DFT results

We ran PBE, from the Fermi surface on LiCu$_{2}$Si (space group Fm$\bar{3}$m, No. 225) and found that its mean plasma frequency is 7.58 eV.